1. Bi3FeO in Pm-3m, #221, on the lattice of Bi3GaO: LDA total magnetic moment per atom 0.5 μ_B/atom
2. MnInGaTe4 in I-4, #82, on the lattice of MgInGaTe4: M05-2X total magnetic moment per atom 0.7 μ_B/atom
3. Fe3Al2Sn in P-3m1, #164: SCAN total magnetic moment per atom 1.0 μ_B/atom
4. CuNi2Co3 in P4/mmm, #123, on the lattice of PtNi2Co3: r2SCAN+rVV10 total magnetic moment per atom 1.2 μ_B/atom
5. CrGa2 in P6/mmm, #191: SCAN total magnetic moment per atom 1.1 μ_B/atom
6. TaCr2SiC4 in P3m1, #156, at 4.5 GPa: LDA total magnetic moment per atom 0.2 μ_B/atom
7. CoPt2Pd2 in I4mm, #107, on the lattice of CoPt2Ni2: PBEsol total magnetic moment per atom 0.5 μ_B/atom
8. MnNiCu2 in I4/mmm, #139: PBEsol total magnetic moment per atom 1.0 μ_B/atom
9. PtRhCu2 in Fm-3m, #225: LDA total magnetic moment per atom 0.1 μ_B/atom
10. Nb2Mn in I4/mcm, #140: r²SCAN total magnetic moment per atom 0.5 μ_B/atom
11. ZrIrCoAl in F-43m, #216, -1.2% biaxial strain in the (001) plane: PBEsol total magnetic moment per atom 0.2 μ_B/atom
12. ordered Fe2Sb0.25As0.75 in I4mm, #107: HSE06 total magnetic moment per atom 2.1 μ_B/atom
13. Zr2Ti2CoIrSi4 in C222, #21: LDA total magnetic moment per atom 0.0 μ_B/atom
14. Cr2FeAl in Pmmm, #47: optB88-vdW (remark: doubtful) total magnetic moment per atom 0.2 μ_B/atom
15. MnAl2Pd9 in P-3m1, #164: BEEF-vdW total magnetic moment per atom 0.4 μ_B/atom
16. MnCr2Se4 in P-1, #2, -2% biaxial strain in the (001) plane: LDA total magnetic moment per atom 0.0 μ_B/atom
17. CrAu2Pd in P4/mmm, #123: HSE12 total magnetic moment per atom 1.1 μ_B/atom
18. Rh2Cu3 in R-3m, #166: LAK total magnetic moment per atom 0.4 μ_B/atom
19. Ni2AuZn in C2/m, #12: mBEEF total magnetic moment per atom 0.2 μ_B/atom
20. CrSn4 in Im-3m: GAM total magnetic moment per atom 0.7 μ_B/atom
21. ordered Co3Si0.5Ge0.5 in Fm-3m, #225: r²SCAN total magnetic moment per atom 1.2 μ_B/atom
22. TiV2Co6Sn3 in Immm, #71, at 4 GPa: r2SCAN+rVV10 total magnetic moment per atom 0.7 μ_B/atom
23. CdCoS2 in P-4m2: r2SCAN+rVV10 (remark: not the ground state) total magnetic moment per atom 0.8 μ_B/atom
24. KCoO2 in P4/nmm, #129: LDA (remark: not the ground state) total magnetic moment per atom 1.0 μ_B/atom